First-principles data

Calculations on YCoIrB2 (I-4m2, tetragonal) with r2SCAN yield a magnetization M of 0.0 μB/atom.